r2SCAN molecular dynamics gives a PKA on the Al sublattice of AlN (aluminium nitride) in P6<sub>3</sub>mc, no. 186 (wurtzite-type, 192-atom supercell at 0 K, recoil atom 4-fold coordinated by N, moving toward one bonding partner ~3° off their bond axis, 3° from head-on with a bonding partner, polar angle 108° from c, N atom 1.9 Å along the launch line and 0.1 Å off it) (remark: not checked against measurements; from the kinematics of one head-on collision with a free atom) a threshold Xe ion energy for any lasting displacement damage of 34.8 eV and a threshold electron energy for any lasting knock-on damage of 202 keV. r2SCAN molecular dynamics predicts that a recoiling Si atom in SiGe in F-43m (bonded to 4 Ge, 144-atom cell at 0 K, kicked along [0.34 0.92 -1], 49° from pointing at a bonded neighbour, on a line that passes 1.0 Å from the Si atom 3.8 Å ahead) (remark: not checked against measurements; from the kinematics of one head-on collision with a free atom) has a threshold Xe ion energy for any lasting displacement damage of 17.9 eV and a threshold electron energy for any lasting knock-on damage of 119 keV. r2SCAN molecular dynamics gives a PKA on the N sublattice of Si<sub>3</sub>N<sub>4</sub> (trisilicon tetranitride) (β-Si<sub>3</sub>N<sub>4</sub> structure, PKA off the threefold axes with 3 Si neighbors, 182-atom supercell, 0 K, recoil toward one neighbor at ~3° to that bond axis, 3° from the direction to a bonded neighbor, 90° from the c axis, impact parameter 0.1 Å with the Si atom 1.7 Å ahead) (remark: not checked against measurements; from the kinematics of one head-on collision with a free atom) a threshold Xe ion energy for any lasting displacement damage of 129 eV and a threshold electron energy for any lasting knock-on damage of 233 keV. r2SCAN molecular dynamics gives a recoiling Al atom in Al2O3 (corundum structure, bonded to 6 O, 190-atom cell at 0 K, kicked about 3° off the line of one of its bonds, towards that neighbour, 3° from pointing at a bonded neighbour, 115° from the c axis, on a line that passes 0.1 Å from the O atom 1.9 Å ahead) (remark: this method missed its lab check in oxides; from the kinematics of one head-on collision with a free atom) a threshold Xe ion energy for any lasting displacement damage of 66.1 eV and a threshold electron energy for any lasting knock-on damage of 344 keV. r2SCAN molecular dynamics predicts that a PKA on the Si sublattice of Si (elemental silicon) in Fd-3m, no. 227 ([1 0.47 0.85] recoil in a 144-atom cell at 0 K, 4-fold Si coordination, launched 16° from the vector to a bonded neighbour, initial line of flight passing 0.7 Å from the Si atom 2.3 Å ahead) (remark: not checked against measurements; may be too low, as the damage wasn't relaxed; from the kinematics of one head-on collision with a free atom) has a threshold Xe ion energy for any lasting displacement damage of 23.6 eV and a threshold electron energy for any lasting knock-on damage of 153 keV.